HfZr$_2$O$_6$ in C2
functional: PBEsol
remark: doubtful
hole mass (harmonic mean over directions): 2.127 m_e

ordered Ga$_{0.25}$Al$_{0.75}$As in Cm, applied [001]–[010] shear of +1.5%
functional: LDA
hole mass (harmonic mean over directions): 0.230 m_e
energy relative to the unstrained cell: 0.652 meV/atom
shear stress: 0.621 GPa